With DFT-PBEsol, we obtain for Al$_{2}$Cu in P$\bar{3}$m1 a lowest zone-center optical phonon frequency (negative if imaginary) of 160.7 cm^-1.